First-principles data

ordered BeSiP1.5Sb0.5 in C2, no. 5
functional: HSE06
remark: doubtful: it includes the strain energy of another functional's geometry
formation energy per atom: -0.3 eV per atom

Mg2NbPd3 in P4/mmm, no. 123
functional: N12
lowest zone-center optical phonon frequency (negative if imaginary): 91.75 1/cm

Al7P2As3Sb2 in R3m, no. 160
functional: PBEsol
elastic stiffness constant C13: 36.70 GPa
elastic stiffness constant C33: 136.0 GPa
elastic stiffness constant C44: 31.98 GPa
VRH Poisson's ratio: 0.271
Vickers hardness predicted by an empirical model: 5.579 GPa
polycrystalline longitudinal sound velocity: 5.733 km/s

NbZrS3Te in P3m1, no. 156
functional: rVV10
lowest zone-center optical phonon frequency (negative if imaginary): 28.24 1/cm

VCuAu2 in I-4m2, no. 119
functional: HSE12s
remark: not the ground state
calculated Eg: 0.0 eV

CaLaZnSbO6 in Cm
functional: PBEsol
formation energy per atom: -2.4 eV per atom

TaNb2N3 in P4/mmm, no. 123
functional: r2SCAN+SOC
mean atomic volume: 13 Å^3/atom

half-Heusler TiPdSn in F-43m, no. 216
functional: LDA
mean atomic volume: 19 Å^3/atom

ordered LiHgTe0.5Se0.5 in C2/m, no. 12
functional: HSE06
remark: without LO-TO splitting
maximum zone-center phonon frequency (no LO-TO splitting): 387 1/cm

HgGaBr in P3m1, no. 156
functional: r2SCAN+rVV10
formation energy per atom: -0.4 eV per atom

Zr4RhCu in Cmmm, no. 65
functional: MACE-MPA-0 (machine-learned potential)
mean atomic volume: 19 Å^3/atom

Y2Se3 in R-3c, no. 167, lattice fixed to that of La2Se3
functional: r²SCAN
calculated minimum direct band gap: 2.515 eV

Hf2Ge in I4/mcm, -3% biaxial strain in the (001) plane, other dimensions held
functional: HISS
electronic density of states near the Fermi level (within about 0.2 eV): 0.324 states/eV per atom
energy difference ΔE with respect to the unstrained lattice: 40.66 meV atom⁻¹
mean in-plane stress (negative in compression): -11.98 GPa

LaCN2I in P2_1/m, no. 11
functional: r2SCAN50
calculated minimum direct band gap: 5.627 eV

Mo6B3C in Amm2, no. 38, -0.5% (001) biaxial strain
functional: r²SCAN
remark: without LO-TO splitting
maximum zone-center phonon frequency (no LO-TO splitting): 583 1/cm

FeNi4 in I4/m
functional: PBEsol+DMFT
calculated Eg: 0.0 eV

Tl2SrPbBr6 in R3, no. 146
functional: GLLB-SC
calculated Eg: 5.8 eV

BaCdSe2 in P6_3/mmc, no. 194
functional: r²SCAN
formation energy per atom: -1.4 eV per atom

ordered Zr0.75Ti1.25N in Imm2, no. 44
functional: HSE06
calculated Eg: 0.0 eV

FeGe2 in I4/mcm, -2.4% uniaxial strain along [001]
functional: TM
net magnetization: 0.4 μ_B/atom

Cu2MgSiSe2Te2 in C2
functional: PBEsol
remark: doubtful
average ε∞: 10.04
directionally averaged long-wavelength refractive index: 3.169

SrZrP2O8 in P-3m1, no. 164
functional: SCAN
conduction-band effective mass: 0.82 m_0

Cs2ScInI4Br2 in P-1, no. 2
functional: MS2
remark: doubtful: it includes the strain energy of another functional's geometry
formation energy per atom: -1.5 eV per atom

ordered NbOI0.5Br1.5 in P1, no. 1
functional: HISS
calculated minimum direct band gap: 2.375 eV

Ti3W2Si2C7 in R3m, no. 160
functional: SevenNet-l3i5 (machine-learned potential)
formation energy per atom: 0.0 eV per atom

Rb2CuAgZn2Se4 in C2/m, -2.4% uniaxial strain along [100]
functional: PBEsol
energy difference ΔE with respect to the unstrained lattice: 1.338 meV atom⁻¹
tension-positive uniaxial stress: -0.690 GPa

Ar in Pm-3n, at 6 GPa
functional: r2SCAN+D3(BJ)
remark: doubtful: two programs disagree under rVV10
lowest zone-center optical phonon frequency (negative if imaginary): 61.77 1/cm

InGa2BAs3P in Cm, no. 8
functional: HSE06
mean atomic volume: 21 Å^3/atom

PbSn in R-3m
functional: r²SCAN
lowest zone-center optical phonon frequency (negative if imaginary): 20.55 1/cm

Ba2HgO2Br2 in C2/m, no. 12, uniaxial strain ∥ [001]: +2.4%
functional: PBEsol
mean atomic volume: 26 Å^3/atom

ferroelectric LiNbO3 in R3c, no. 161, +2% (0001) biaxial strain
functional: PBEsol
energy difference ΔE with respect to the unstrained lattice: 5.455 meV atom⁻¹
mean in-plane stress (negative in compression): 4.012 GPa

Ti3Mo2Pt in P4/mmm, no. 123
functional: optB88-vdW
formation energy per atom: -0.4 eV per atom